First-principles data

r2SCAN gives SnSi4O9 [C2] a softest optical mode frequency at q = 0 (negative if unstable) of 70.42 cm^-1, a ⟨ε_∞⟩ of 3.309 and an orientationally averaged refractive index in the long-wavelength limit of 1.819.
LDA gives ordered Cd0.6Zn0.4Se0.2Te0.8 [R3m] (remark: doubtful: it includes the strain energy of another functional's geometry) a heat of formation of -0.37 eV per atom.
r2SCAN+SOC predicts that cubic lanthanum ferrite [Pm-3m] has a density of states within about 0.4 eV of the Fermi energy of 0.301 states/eV per atom, a maximum local spin moment of 3.669 μ_B and a highest atom-resolved orbital moment m_L in absolute value of 0.037 μ_B. Measurements on LaFeO3 (Pnma) find an ordered moment of 4.6 μB (for Fe).
LDA predicts that Nb2VCN2 [Cm] has a density of states within about 0.2 eV of the Fermi energy of 0.508 states/eV per atom.
r2SCAN gives LaAgZn2 [Fm-3m] an average volume per atom of 20.7 Å3/atom.
PBEsol predicts that ordered CdS0.2Se0.6Te0.2 [R3m] (uniaxial strain ∥ [11-20]: +1.2%) has an average volume per atom of 28.6 Å3/atom.
PBEsol gives AuIrSr2C [P4/mmm] a K_0 of 75 GPa.
r2SCAN gives cesium hexachloroantimonate [R-3] a heat of formation of -1.31 eV per atom.
PBEsol+D3 predicts that Sr4AsBiO [I4mm] (remark: doubtful) has a hole conductivity effective mass (directional harmonic mean) of 0.248 m₀.
HSE06+BSE predicts that 3C-aluminum nitride (strained +3.6% in shear between [001] and [110]) has a real part of the complex refractive index at 589 nm with excitonic effects of 2.277. Measurements on unstrained AlN (P63mc) find a refractive index of 2.15 (infrared).
rev-vdW-DF2 gives Lu3C2 [P-3m1] a calculated VBM–CBM gap of 0.00 eV.
r2SCAN gives AgAl3 [Pmmm] a Θ_D (elastic) of 348.4 K.
DD-r2SCANH gives Ca5B3O9F [Cm] (uniaxial strain ∥ [010]: +1.5%) a calculated VBM–CBM gap of 8.06 eV.
PBEsol predicts that CdZr2 [I4/mmm] has a bulk resistivity at room temperature of 27.7 μΩ-cm.
HSE06 predicts that W4Ti5 [P-3m1] (in the V5W4 lattice) has a calculated VBM–CBM gap of 0.00 eV.
r2SCAN+D3(BJ)-ATM gives AgCu [P6/mmm] an average volume per atom of 16.3 Å3/atom.